Calculated properties

Within transition-state theory with Eckart tunneling on ωB97M-V//ωB97X-D3(BJ), the homogeneous gas-phase protolytic reaction between NbF4I and HI producing NbF3I2 and HF (remark: this method missed its lab check on rates) is found to have a log₁₀[k∞(100 °C)/(cm³ molec⁻¹ s⁻¹)] of -20.3, a log₁₀[k∞(200 °C)/(cm³ molec⁻¹ s⁻¹)] of -18.9, a log₁₀[k∞(300 °C)/(cm³ molec⁻¹ s⁻¹)] of -18.0 and a log₁₀[k∞(400 °C)/(cm³ molec⁻¹ s⁻¹)] of -17.3.

Within transition-state theory with Eckart tunneling on ωB97M-V//ωB97X-D3(BJ) (ωB97X-V for some structures), the gas-phase ligand exchange Ru(acac)2(CO)2 + Al(CH3)2Cl → Ru(acac)Cl(CO)2 + Al(acac)(CH3)2 (acac: acetylacetonate) (remark: not checked against measurements; overstated, as the saddle lies below the reactants) is found to have a log₁₀[k∞(100 °C)/(cm³ molec⁻¹ s⁻¹)] of -10.6, a log₁₀[k∞(200 °C)/(cm³ molec⁻¹ s⁻¹)] of -11.7, a log₁₀[k∞(300 °C)/(cm³ molec⁻¹ s⁻¹)] of -12.4 and a log₁₀[k∞(400 °C)/(cm³ molec⁻¹ s⁻¹)] of -12.9.

the gas-phase protolysis Ni(CH2CHCH2)Cp + CH3SH → Ni(CH2CHCH2)(CH3S) + CpH was studied in transition-state theory with Eckart tunneling on PBE0-D3(BJ)//ωB97X-D3(BJ) (remark: the same calculation in ωB97M-V missed its lab check on rates; part of the path wasn't followed, so the barrier may be higher), where its log₁₀[k∞(100 °C)/(cm³ molec⁻¹ s⁻¹)] equals -20.5, its log₁₀[k∞(200 °C)/(cm³ molec⁻¹ s⁻¹)] equals -19.2, its log₁₀[k∞(300 °C)/(cm³ molec⁻¹ s⁻¹)] equals -18.3 and its log₁₀[k∞(400 °C)/(cm³ molec⁻¹ s⁻¹)] equals -17.7.

the gas-phase protolysis Mo(CH2CHCH2)Cp(CO)2 + (CH3)3CNH2 → Mo((CH3)3CNH)Cp(CO)2 + CH3CHCH2 was studied in transition-state theory with Eckart tunneling on PW6B95-D3(BJ)//ωB97X-D3(BJ) (remark: the same calculation in ωB97M-V missed its lab check on rates), where its log₁₀[k∞(100 °C)/(cm³ molec⁻¹ s⁻¹)] equals -33.3, its log₁₀[k∞(200 °C)/(cm³ molec⁻¹ s⁻¹)] equals -29.7, its log₁₀[k∞(300 °C)/(cm³ molec⁻¹ s⁻¹)] equals -27.2 and its log₁₀[k∞(400 °C)/(cm³ molec⁻¹ s⁻¹)] equals -25.4.

Within transition-state theory with Eckart tunneling on PW6B95-D3(BJ)//ωB97X-D3(BJ), the gas-phase protolysis MoO2I2 + H2O2 → MoO2(OOH)I + HI (remark: the same calculation in ωB97M-V missed its lab check on rates) is found to have a log₁₀[k∞(100 °C)/(cm³ molec⁻¹ s⁻¹)] of -21.6, a log₁₀[k∞(200 °C)/(cm³ molec⁻¹ s⁻¹)] of -20.2, a log₁₀[k∞(300 °C)/(cm³ molec⁻¹ s⁻¹)] of -19.2 and a log₁₀[k∞(400 °C)/(cm³ molec⁻¹ s⁻¹)] of -18.5.

the homogeneous gas-phase protolytic reaction between PtClF(CO)2 and HF producing PtF2(CO)2 and HCl was studied in transition-state theory with Eckart tunneling on PBE0-D3(BJ)//ωB97X-D3(BJ) (remark: the same calculation in ωB97M-V missed its lab check on rates), where its log₁₀[k∞(100 °C)/(cm³ molec⁻¹ s⁻¹)] equals -25.0, its log₁₀[k∞(200 °C)/(cm³ molec⁻¹ s⁻¹)] equals -22.6, its log₁₀[k∞(300 °C)/(cm³ molec⁻¹ s⁻¹)] equals -20.9 and its log₁₀[k∞(400 °C)/(cm³ molec⁻¹ s⁻¹)] equals -19.7.

Within transition-state theory with Eckart tunneling on PW6B95-D3(BJ)//ωB97X-D3(BJ), gas-phase abstraction from Ga(CH3)3 by CF3 to form Ga(CH2)(CH3)2 and CHF3 is found to have a log₁₀[k∞(100 °C)/(cm³ molec⁻¹ s⁻¹)] of -16.8, a log₁₀[k∞(200 °C)/(cm³ molec⁻¹ s⁻¹)] of -16.2, a log₁₀[k∞(300 °C)/(cm³ molec⁻¹ s⁻¹)] of -15.7 and a log₁₀[k∞(400 °C)/(cm³ molec⁻¹ s⁻¹)] of -15.4.

the vapor-phase ligand metathesis of VCl4 with Al(C2H5)3 giving V(C2H5)Cl3 and Al(C2H5)2Cl was studied in transition-state theory with Eckart tunneling on ωB97M-V//ωB97X-D3(BJ) (remark: not checked against measurements; part of the path wasn't followed, so the barrier may be higher; overstated, as the saddle lies below the reactants), where its log₁₀[k∞(100 °C)/(cm³ molec⁻¹ s⁻¹)] equals -12.9, its log₁₀[k∞(200 °C)/(cm³ molec⁻¹ s⁻¹)] equals -13.4, its log₁₀[k∞(300 °C)/(cm³ molec⁻¹ s⁻¹)] equals -13.7 and its log₁₀[k∞(400 °C)/(cm³ molec⁻¹ s⁻¹)] equals -13.9.

the gas-phase protolysis MoO2(acac)2 + HN(CH3)2 → MoO2(N(CH3)2)(acac) + Hacac (Hacac: acetylacetone (enol), acac: acetylacetonate) was studied in transition-state theory with Eckart tunneling on PW6B95-D3(BJ)//ωB97X-D3(BJ) (remark: the same calculation in ωB97M-V missed its lab check on rates), where its log₁₀[k∞(100 °C)/(cm³ molec⁻¹ s⁻¹)] equals -17.8, its log₁₀[k∞(200 °C)/(cm³ molec⁻¹ s⁻¹)] equals -17.3, its log₁₀[k∞(300 °C)/(cm³ molec⁻¹ s⁻¹)] equals -16.9 and its log₁₀[k∞(400 °C)/(cm³ molec⁻¹ s⁻¹)] equals -16.6.

the gas-phase protolysis SiBr4 + PH3 → PH2SiBr3 + HBr was studied in transition-state theory with Eckart tunneling on PBE0-D3(BJ)//ωB97X-D3(BJ) (remark: the same calculation in ωB97M-V missed its lab check on rates), where its log₁₀[k∞(100 °C)/(cm³ molec⁻¹ s⁻¹)] equals -30.6, its log₁₀[k∞(200 °C)/(cm³ molec⁻¹ s⁻¹)] equals -27.0, its log₁₀[k∞(300 °C)/(cm³ molec⁻¹ s⁻¹)] equals -24.5 and its log₁₀[k∞(400 °C)/(cm³ molec⁻¹ s⁻¹)] equals -22.8.

the gas-phase oxidative addition RhH(CO)3 + SiHCl3 → RhH2(SiCl3)(CO)3 was studied in transition-state theory with Eckart tunneling on PW6B95-D3(BJ)//ωB97X-D3(BJ) (remark: the same calculation in ωB97M-V missed its lab check on rates; overstated, as the saddle lies below the reactants; may be far slower at low pressure), where its log₁₀[k∞(100 °C)/(cm³ molec⁻¹ s⁻¹)] equals -14.6, its log₁₀[k∞(200 °C)/(cm³ molec⁻¹ s⁻¹)] equals -14.8, its log₁₀[k∞(300 °C)/(cm³ molec⁻¹ s⁻¹)] equals -15.0 and its log₁₀[k∞(400 °C)/(cm³ molec⁻¹ s⁻¹)] equals -15.0.

Within transition-state theory with Eckart tunneling on CCSD(T)//ωB97X-D3(BJ), the gas-phase protolysis PtH2(MeCp)(CH3) + H2 → PtH3(MeCp) + CH4 (remark: the same calculation in ωB97M-V missed its lab check on rates; part of the path wasn't followed, so the barrier may be higher; its basis overbinds saddles with such heavy atoms, so the barrier is probably too low) is found to have a log₁₀[k∞(100 °C)/(cm³ molec⁻¹ s⁻¹)] of -38.4, a log₁₀[k∞(200 °C)/(cm³ molec⁻¹ s⁻¹)] of -32.8, a log₁₀[k∞(300 °C)/(cm³ molec⁻¹ s⁻¹)] of -29.1 and a log₁₀[k∞(400 °C)/(cm³ molec⁻¹ s⁻¹)] of -26.4.

the gas-phase ligand exchange WH3Cl2 + SiH4 → WH4Cl + SiH3Cl was studied in transition-state theory with Eckart tunneling on r²SCAN-D4//ωB97X-D3(BJ) (remark: not checked against measurements; strong spin-orbit coupling is left out), where its log₁₀[k∞(100 °C)/(cm³ molec⁻¹ s⁻¹)] equals -24.1, its log₁₀[k∞(200 °C)/(cm³ molec⁻¹ s⁻¹)] equals -21.8, its log₁₀[k∞(300 °C)/(cm³ molec⁻¹ s⁻¹)] equals -20.3 and its log₁₀[k∞(400 °C)/(cm³ molec⁻¹ s⁻¹)] equals -19.2.

the gas-phase abstraction reaction of Cl atoms with RhH(PF3)4 to give Rh(PF3)4 and HCl was studied in transition-state theory with Eckart tunneling on ωB97M-V//ωB97X-D3(BJ) (remark: not checked against measurements; in ωB97M-V at 300 °C it's limited by collisions, so only an upper bound; overstated, as the saddle lies below the reactants), where its log₁₀[k∞(100 °C)/(cm³ molec⁻¹ s⁻¹)] equals -9.4, its log₁₀[k∞(200 °C)/(cm³ molec⁻¹ s⁻¹)] equals -9.4, its log₁₀[k∞(300 °C)/(cm³ molec⁻¹ s⁻¹)] equals -9.3 and its log₁₀[k∞(400 °C)/(cm³ molec⁻¹ s⁻¹)] equals -9.3.

the addition channel of the gas-phase WO2Cl2 + GeH4 reaction leading to W(GeH3O)(OH)Cl2 was studied in transition-state theory with Eckart tunneling on ωB97M-V//ωB97X-D3(BJ) (remark: not checked against measurements; needs a change of spin, so may be far slower; may be far slower at low pressure; a path in another spin may be far faster; strong spin-orbit coupling is left out), where its singlet-channel log₁₀[k∞(100 °C)/(cm³ molecule⁻¹ s⁻¹)] equals -44.8, its singlet-channel log₁₀[k∞(200 °C)/(cm³ molecule⁻¹ s⁻¹)] equals -38.2, its singlet-channel log₁₀[k∞(300 °C)/(cm³ molecule⁻¹ s⁻¹)] equals -33.8 and its singlet-channel log₁₀[k∞(400 °C)/(cm³ molecule⁻¹ s⁻¹)] equals -30.8.

Within transition-state theory with Eckart tunneling on r²SCAN-D4//ωB97X-D3(BJ), the gas-phase abstraction Ti(CH3)Cl3 + CH3 → Ti(CH3)Cl2 + CH3Cl (remark: not checked against measurements) is found to have a log₁₀[k∞(100 °C)/(cm³ molec⁻¹ s⁻¹)] of -21.8, a log₁₀[k∞(200 °C)/(cm³ molec⁻¹ s⁻¹)] of -19.0, a log₁₀[k∞(300 °C)/(cm³ molec⁻¹ s⁻¹)] of -17.3 and a log₁₀[k∞(400 °C)/(cm³ molec⁻¹ s⁻¹)] of -16.2.

gas-phase HF activation by PtCl2(CO)2 through oxidative addition to yield PtHCl2F(CO)2 was studied in transition-state theory with Eckart tunneling on PW6B95-D3(BJ)//ωB97X-D3(BJ) (remark: the same calculation in ωB97M-V missed its lab check on rates; a far lower saddle may exist; may be far slower at low pressure), where its log₁₀[k∞(100 °C)/(cm³ molec⁻¹ s⁻¹)] equals -54.9, its log₁₀[k∞(200 °C)/(cm³ molec⁻¹ s⁻¹)] equals -46.0, its log₁₀[k∞(300 °C)/(cm³ molec⁻¹ s⁻¹)] equals -40.2 and its log₁₀[k∞(400 °C)/(cm³ molec⁻¹ s⁻¹)] equals -36.1.

Within transition-state theory with Eckart tunneling on ωB97M-V//ωB97X-D3(BJ) (ωB97X-V for some structures), the vapor-phase ligand metathesis of WF6 with In(CH3)3 giving W(CH3)F5 and In(CH3)2F (remark: not checked against measurements) is found to have a log₁₀[k∞(100 °C)/(cm³ molec⁻¹ s⁻¹)] of -23.2, a log₁₀[k∞(200 °C)/(cm³ molec⁻¹ s⁻¹)] of -21.5, a log₁₀[k∞(300 °C)/(cm³ molec⁻¹ s⁻¹)] of -20.4 and a log₁₀[k∞(400 °C)/(cm³ molec⁻¹ s⁻¹)] of -19.6.

the homogeneous gas-phase protolytic reaction between AlH(CH3)Cl and HCl producing AlHCl2 and CH4 was studied in transition-state theory with Eckart tunneling on PW6B95-D3(BJ)//ωB97X-D3(BJ) (remark: the same calculation in ωB97M-V missed its lab check on rates), where its log₁₀[k∞(100 °C)/(cm³ molec⁻¹ s⁻¹)] equals -14.4, its log₁₀[k∞(200 °C)/(cm³ molec⁻¹ s⁻¹)] equals -14.1, its log₁₀[k∞(300 °C)/(cm³ molec⁻¹ s⁻¹)] equals -13.9 and its log₁₀[k∞(400 °C)/(cm³ molec⁻¹ s⁻¹)] equals -13.7.

the gas-phase ligand exchange SnCl2 + Si(CH3)3(N(CH3)2) → Sn(N(CH3)2)Cl + SiCl(CH3)3 was studied in transition-state theory with Eckart tunneling on PW6B95-D3(BJ)//ωB97X-D3(BJ) (remark: not checked against measurements), where its log₁₀[k∞(100 °C)/(cm³ molec⁻¹ s⁻¹)] equals -24.6, its log₁₀[k∞(200 °C)/(cm³ molec⁻¹ s⁻¹)] equals -22.9, its log₁₀[k∞(300 °C)/(cm³ molec⁻¹ s⁻¹)] equals -21.8 and its log₁₀[k∞(400 °C)/(cm³ molec⁻¹ s⁻¹)] equals -21.0.

Within transition-state theory with Eckart tunneling on PBE0-D3(BJ)//ωB97X-D3(BJ), gas-phase CH3CH2I activation by Mo(CH2CHCHCH2)2 through oxidative addition to yield Mo(CH2CHCHCH2)2(C2H5)I (remark: the same calculation in ωB97M-V missed its lab check on rates; needs a change of spin, so may be far slower; may be far slower at low pressure; backside and radical paths weren't searched) is found to have a singlet-channel log₁₀[k∞(100 °C)/(cm³ molecule⁻¹ s⁻¹)] of -18.6, a singlet-channel log₁₀[k∞(200 °C)/(cm³ molecule⁻¹ s⁻¹)] of -18.1, a singlet-channel log₁₀[k∞(300 °C)/(cm³ molecule⁻¹ s⁻¹)] of -17.8 and a singlet-channel log₁₀[k∞(400 °C)/(cm³ molecule⁻¹ s⁻¹)] of -17.6.

the gas-phase oxidative addition Ir(Me-amd)(CO) + CH3OH → IrH(Me-amd)(CH3O)(CO) (Me-amd: N,N'-dimethylacetamidinate) was studied in transition-state theory with Eckart tunneling on r²SCAN-D4//ωB97X-D3(BJ) (remark: the same calculation in ωB97M-V missed its lab check on rates; overstated, as the saddle lies below the reactants; may be far slower at low pressure), where its log₁₀[k∞(100 °C)/(cm³ molec⁻¹ s⁻¹)] equals -9.4, its log₁₀[k∞(200 °C)/(cm³ molec⁻¹ s⁻¹)] equals -9.3, its log₁₀[k∞(300 °C)/(cm³ molec⁻¹ s⁻¹)] equals -9.4 and its log₁₀[k∞(400 °C)/(cm³ molec⁻¹ s⁻¹)] equals -9.9.

Within transition-state theory with Eckart tunneling on r²SCAN-D4//ωB97X-D3(BJ), the gas-phase abstraction Zn(CH3)2 + O → Zn(CH2)(CH3) + OH (remark: in ωB97M-V at 300 °C it's limited by collisions, so only an upper bound; overstated, as the saddle lies below the reactants; the pair may be trapped as a complex) is found to have a log₁₀[k∞(100 °C)/(cm³ molec⁻¹ s⁻¹)] of -9.2, a log₁₀[k∞(200 °C)/(cm³ molec⁻¹ s⁻¹)] of -9.2, a log₁₀[k∞(300 °C)/(cm³ molec⁻¹ s⁻¹)] of -9.1 and a log₁₀[k∞(400 °C)/(cm³ molec⁻¹ s⁻¹)] of -9.1.

Within transition-state theory with Eckart tunneling on ωB97M-V//ωB97X-D3(BJ), the gas-phase silylation InCl3 + Si2Cl6 → In(SiCl3)Cl2 + SiCl4 (remark: not checked against measurements) is found to have a log₁₀[k∞(100 °C)/(cm³ molec⁻¹ s⁻¹)] of -34.5, a log₁₀[k∞(200 °C)/(cm³ molec⁻¹ s⁻¹)] of -30.5, a log₁₀[k∞(300 °C)/(cm³ molec⁻¹ s⁻¹)] of -27.9 and a log₁₀[k∞(400 °C)/(cm³ molec⁻¹ s⁻¹)] of -26.0.